[r2SCAN molecular dynamics] adsorbate-free buckled-dimer Si(100)-p(2×2) surface, recoil ejection of Si from the surface, kick 50° from the outward normal at a random open azimuth to the Si atom, which has 3 Si-Si bonds to the surface and is outermost, 1.18 nm² cell at 0 K (remark: this method missed its lab check on differences between elements' cohesive energies; from the kinematics of one elastic head-on hit from behind, so not a sputtering threshold): lowest helium ion kinetic energy that can impart the threshold recoil = 32.2 eV, lowest neon ion kinetic energy that can impart the threshold recoil = 14.5 eV, lowest argon ion kinetic energy that can impart the threshold recoil = 14.5 eV, lowest krypton ion kinetic energy that can impart the threshold recoil = 18.7 eV, lowest xenon ion kinetic energy that can impart the threshold recoil = 24.2 eV, minimum electron kinetic energy needed to reach the recoil threshold = 156 keV